First-principles data

1. low-density non-crystalline InGaZnO4 (mass density 5.24 g/cm³), Zn atom (neighbours O at 1.90, 1.95, 2.07 and 2.11 Å; H at 1.77 Å; nearest metal Ga at 2.91 Å; 1.77 Å from the defect) at interstitial H (charge 0; as H on metal; nearest metals Zn at 1.8 Å, In at 2.4 Å, Zn at 2.6 Å, In at 2.7 Å and Zn at 2.8 Å): LAK on r2SCAN geometries (remark: a learned potential made the glass; the structure isn't a minimum in HSE06; this form is never the stable one in HSE06) s-orbital spin population in the atom's PAW sphere -0.018 electrons, α minus β p-electron population in the atom's PAW sphere -0.007 electrons, d-projected spin population within the atomic PAW sphere 0.098 electrons